monoclinic W4S5Te3 (#6) was studied in SevenNet-0+D3(BJ) (machine-learned potential) (remark: without LO-TO splitting), where its highest phonon wavenumber at q = 0 (without LO–TO splitting) equals 400 cm-1.

tetragonal Sr2TiSnO6 (#123) (under an applied pressure of 6 GPa) was studied in PBEsol (remark: without LO-TO splitting), where its highest phonon wavenumber at q = 0 (without LO–TO splitting) equals 839 cm-1.

trigonal Cd4Hg2SeTe5 (#156) was studied in Stillinger-Weber (force field) (remark: without LO-TO splitting), where its highest phonon wavenumber at q = 0 (without LO–TO splitting) equals 232 cm-1.

Within PBE, HfSnO4 (Cmmm) (+1% uniaxial strain along [100]) (remark: without LO-TO splitting) is found to have a highest phonon wavenumber at q = 0 (without LO–TO splitting) of 730 cm-1.